Calculated properties

Nb2GaAlCa2O10 (space group C2, monoclinic)
functional: r2SCAN
remark: without LO-TO splitting
highest optical phonon frequency at Γ: 905 cm^-1

Cd4SeTe3 (space group Pm, monoclinic), -1.5% biaxial strain in the (001) plane
functional: HSE06
remark: without LO-TO splitting
highest optical phonon frequency at Γ: 175 cm^-1

ZrLiSe2 (space group P-3m1, trigonal), -0.75% uniaxial strain along [0001]
functional: PBEsol
remark: without LO-TO splitting
highest optical phonon frequency at Γ: 337 cm^-1

AgZnGe (space group F-43m)
functional: AM05
remark: without LO-TO splitting
highest optical phonon frequency at Γ: 172 cm^-1

Cs4Au4Se2TeS (space group Imm2)
functional: PBEsol
remark: without LO-TO splitting
highest optical phonon frequency at Γ: 328 cm^-1

AgTi2 (space group I4/mmm, tetragonal), -1.5% uniaxial strain along [001], other dimensions held
functional: PBEsol
remark: without LO-TO splitting
highest optical phonon frequency at Γ: 305 cm^-1

CoNbSi (space group F-43m, cubic), +3% uniaxial strain along [111]
functional: PBEsol
remark: without LO-TO splitting
highest optical phonon frequency at Γ: 338 cm^-1

AgCsPo (space group P4/nmm, tetragonal)
functional: PBEsol
remark: without LO-TO splitting
highest optical phonon frequency at Γ: 95 cm^-1